1. tetragonal HfO2(001)/monoclinic HfZrO4(001) [ferroelectric hafnia (100)] stack: r2SCAN+rVV10 work of separation 3.67 J/m2, shortest distance across the interface 2.13 angstrom, interfacial dipole shift 0.0415 eV
2. cubic BaS(100)/rhombohedral CsICl2(12-32) stack: r2SCAN+rVV10 work of separation 0.204 J/m2, shortest distance across the interface 3.22 angstrom, interfacial dipole shift 0.357 eV
3. cubic KCl(100)/zinc-blende ZnTe(110) stack, lattice match 2: r2SCAN+rVV10 work of separation 0.167 J/m2, shortest distance across the interface 2.46 angstrom, interfacial dipole shift -1.16 eV
4. rock-salt LiI(110)/cubic LuNiSb(110) stack, lattice match 3: r2SCAN+rVV10 work of separation 1.23 J/m2, shortest distance across the interface 2.71 angstrom, interfacial dipole shift -0.619 eV
5. hexagonal Ti(0001)/orthorhombic HfTe5(010) stack: r2SCAN+rVV10 work of separation 2.60 J/m2, shortest distance across the interface 2.59 angstrom, work function of Ti minus that of HfTe5 0.0620 eV
6. Imm2 Cu2GeTe3(010) on Pnma P2O5(100): r2SCAN+rVV10 (remark: this method failed a lab check: work of separation) work of separation 0.109 J/m2
7. fcc Al(100)/orthorhombic Ir2Si(100) stack, lattice match 2: r2SCAN+rVV10 work of separation 5.04 J/m2, shortest distance across the interface 2.39 angstrom, work function of Al minus that of Ir2Si -0.322 eV
8. Ni(001)–B-type pentoxide-structured Nb2O5(110) interface: r2SCAN+rVV10 (remark: this method failed a lab check: a work of adhesion's change between two substrates) work of separation 1.58 J/m2, work of adhesion (limited to the metal's work of cohesion) 1.58 J/m2, contact angle 117 °
9. tetragonal ZrO2(001)/cubic SrTiO3(100) stack: r2SCAN+rVV10 work of separation 1.41 J/m2, shortest distance across the interface 1.93 angstrom, interfacial dipole shift 0.771 eV
10. rhombohedral BaSnF6(11-20)/trigonal CaMg2As2(0001) stack: r2SCAN+rVV10 work of separation 0.673 J/m2, shortest distance across the interface 1.88 angstrom, interfacial dipole shift -0.129 eV
11. P63/m Si3N4(0001) on F-43m GaP(111)B: r2SCAN+rVV10 work of separation 2.41 J/m2, shortest distance across the interface 2.02 angstrom, interfacial dipole shift 0.612 eV
12. tetragonal MoO2(100)/fcc Pd(111) stack, lattice match 2: r2SCAN+rVV10 work of separation 1.73 J/m2, shortest distance across the interface 2.00 angstrom, work function of MoO2 minus that of Pd 0.853 eV
13. rock-salt MgO(100)/cubic Ba2MgWO6(100) stack: r2SCAN+rVV10 work of separation 2.07 J/m2, shortest distance across the interface 2.08 angstrom, interfacial dipole shift -0.726 eV
14. cubic NaF(100)/half-Heusler TmNiSb(110) stack, lattice match 2: r2SCAN+rVV10 work of separation 0.664 J/m2, shortest distance across the interface 2.23 angstrom, interfacial dipole shift -2.56 eV
15. Ta(110)–anti-CdI2-structured Ta2C(01−11) interface: r2SCAN+rVV10 work of separation 4.52 J/m2, work of adhesion (limited to the metal's work of cohesion) 4.52 J/m2, contact angle 54.6 °, metal–substrate distance 2.13 angstrom
16. P3121 GeO2(10-10) on Pmc21 AlGaN2(100) [wurtzite (11-20)]: r2SCAN+rVV10 work of separation 3.55 J/m2, shortest distance across the interface 1.82 angstrom, interfacial dipole shift 0.932 eV
17. cubic Ir(110)/hexagonal MnAs(10-11) stack, lattice match 3: r2SCAN+rVV10 work of separation 3.46 J/m2, shortest distance across the interface 2.39 angstrom, work function of Ir minus that of MnAs 1.70 eV
18. cubic Ar(110)/cubic BeSe(110) stack: r2SCAN+rVV10 work of separation 0.115 J/m2, shortest distance across the interface 3.50 angstrom, interfacial dipole shift -0.213 eV
19. cubic BaZrO3(100)/tetragonal PtS(001) stack, lattice match 2: r2SCAN+rVV10 work of separation 0.421 J/m2, shortest distance across the interface 2.71 angstrom, interfacial dipole shift -0.150 eV
20. orthorhombic LaRh(010)/vacancy-ordered double perovskite Cs2ZrCl6(110) stack: r2SCAN+rVV10 (remark: this method failed a lab check: work of separation) work of separation 0.377 J/m2
21. P-62m TaN(10-10) on Fm-3m CaSe(100), fit 2: r2SCAN+rVV10 (remark: this method failed a lab check: work of separation) work of separation 1.66 J/m2
22. hexagonal Cr2AlC(0001)/rock-salt MgO(100) stack: r2SCAN+rVV10 (remark: this method failed a lab check: work of separation) work of separation 1.14 J/m2
23. P4/nmm WO3(001) on C2/c BiVO4(010): r2SCAN+rVV10 work of separation 0.450 J/m2, shortest distance across the interface 2.57 angstrom, interfacial dipole shift -0.764 eV
24. rhombohedral BiI3(0001)/rhombohedral SbI3(0001) stack: r2SCAN+rVV10 work of separation 0.213 J/m2, shortest distance across the interface 4.11 angstrom, interfacial dipole shift 0.00354 eV
25. orthorhombic CsPbBr3(010)/cubic InP(100) stack: r2SCAN+rVV10 work of separation 0.777 J/m2, shortest distance across the interface 2.69 angstrom, interfacial dipole shift 0.513 eV
26. α-Cr2O3(01-12)/hexagonal GaN(11-20) stack: r2SCAN+rVV10 work of separation 2.93 J/m2, shortest distance across the interface 1.93 angstrom, interfacial dipole shift -0.176 eV
27. orthorhombic BaCl2(001)/hexagonal CdS(10-10) stack: r2SCAN+rVV10 work of separation 0.413 J/m2, shortest distance across the interface 2.60 angstrom, interfacial dipole shift -1.04 eV
28. Fm-3m CaS(100) on Fm-3m MnO(100): r2SCAN+rVV10 work of separation 0.677 J/m2, shortest distance across the interface 2.56 angstrom, interfacial dipole shift 0.00147 eV
29. I4/mmm In(001) on P21/c HfO2(11-1): r2SCAN+rVV10 (remark: this method failed a lab check: work of separation) work of separation 0.604 J/m2
30. hexagonal WC(10-10)/cubic Ge(111) stack, lattice match 2: r2SCAN+rVV10 (remark: this method failed a lab check: work of separation) work of separation 2.37 J/m2
31. trigonal MgBr2(0001)/corundum-type Mg4Nb2O9(0001) stack: r2SCAN+rVV10 work of separation 0.319 J/m2, shortest distance across the interface 2.87 angstrom, interfacial dipole shift -0.0259 eV
32. Fm-3m SrO(100) on I41/a CaZnF4(001): r2SCAN+rVV10 work of separation 1.08 J/m2, shortest distance across the interface 2.05 angstrom, interfacial dipole shift -2.44 eV